First-principles data

crystal; symmetry; theory; remark; total magnetic moment per area of an isolated single layer [μB per nm²]
monoclinic DyBr2Cl; C2/m, #12; optB86b-vdW; 4f moments left out; 0